Simulation summary

ordered Sc0.5In0.25Al0.25N in R-3m by PET-OMAD-S (machine-learned potential) -> volume per atom 11 A^3/atom
ordered Hf0.5Ti0.5N in R3m, using the HfZrN2 cell parameters by r2SCAN -> resistivity–mean free path product in the basal plane 13.42 10⁻¹⁶ Ω m², product of resistivity and electron mean free path along the c direction 14.65 10⁻¹⁶ Ω m²